Calculated properties

- monoclinic HfO2 (P21/c), Al on Hf's site next to Ta on Hf's site, in its lowest form at each charge: hybrid DFT (HSE06) (remark: its two charges lie on unlike sites or axes; not checked against measurements) (0/-1) thermodynamic transition level above the valence band edge 4.86 eV, linear pressure coefficient of ε(0/-1) − E_VBM 15 meV/GPa, pressure coefficient of EC − ε(0/-1) -14 meV/GPa
- wurtzite aluminium nitride (P6_3mc), Al-site Ir (Ir_Al), total magnetic moment 0 μB for q = +2 and 1 μB for q = +1: DD-r2SCAN (+2/+1) thermodynamic transition level above the valence band edge 1.97 eV, (+2/+1) thermodynamic transition level below the conduction band edge 4.68 eV
- monoclinic gallia, vacancy–Ti defect pair (V_O–Ti_Ga), with the Ga site 6-coordinated by O (⟨d⟩ = 2.00 Å) and the O site 3-coordinated by Ga (⟨d⟩ = 1.87 Å), net spin moment 1 μ_B at q = +2, 0 μ_B at q = +1, q = +2 metastable: DD-r2SCAN (remark: one charge is never the lowest (negative U); the pair isn't bound at some charges) (+2/+1) thermodynamic transition level above the valence band edge 2.44 eV, (+2/+1) thermodynamic transition level below the conduction band edge 3.10 eV
- wurtzite gallium(III) nitride (P6_3mc), vacancy–S defect pair (V_N–S_N), total magnetic moment 0 μB for q = +2 and 1 μB for q = +1: DD-r2SCAN (remark: the pair isn't bound at some charges) (+2/+1) thermodynamic transition level above the valence band edge 2.58 eV, (+2/+1) thermodynamic transition level below the conduction band edge 1.11 eV
- 4H-carborundum, vacancy–C defect pair (V_Si–C_Si), both defect sites at hexagonal (h) Si positions, net magnetization 1 μB in charge state +1 and 0 μB in charge state 0: DD-r2SCAN (remark: the same atoms are lower as another defect; may be a broken-symmetry spin state; the spin is unsure) (+1/0) thermodynamic transition level above the valence band edge 0.41 eV, (+1/0) thermodynamic transition level below the conduction band edge 3.09 eV
- ordered Ga0.5Al0.5Sb (P-4m2), Al-site Ir (Ir_Al), chemically ordered alloy: hybrid DFT (HSE06) (remark: spin-orbit coupling matters here, and is left out; less sure for a partly filled d or f shell; a lower state may be missing) (+1/0) thermodynamic transition level above the valence band edge 0.33 eV, (+1/0) thermodynamic transition level below the conduction band edge 0.77 eV, (0/-1) thermodynamic transition level above the valence band edge 0.73 eV, (0/-1) thermodynamic transition level below the conduction band edge 0.37 eV
- m-zirconium oxide, B at an interstitial site (B_i): hybrid DFT (HSE06) (remark: a lower state may be missing; the host's gap may be too narrow; this method missed its lab check) (+1/-3) thermodynamic transition level above the valence band edge 4.75 eV, (+1/-3) thermodynamic transition level below the conduction band edge 0.54 eV
- Ge4SeS3 (P-1), F on Se's site, an ordered alloy: hybrid DFT (HSE06) (remark: this method missed its lab check) (+1/-1) thermodynamic transition level above the valence band edge 1.06 eV, (+1/-1) thermodynamic transition level below the conduction band edge 0.58 eV